Calculated properties

r2SCAN+rVV10 gives the reaction aniline → NHPh* + H* (by N-H scission, on the surface's metal atoms) on bare TaN(100) (cubic, distorted) (1.54 nm² supercell) (remark: a structure isn't fully relaxed; the ideal slab's distortion is peculiar to this cell) a N–H separation at the saddle point for the bond that breaks of 1.44 Å and a lower bound for the imaginary normal-mode frequency of the first-order saddle point of 1554 cm⁻¹.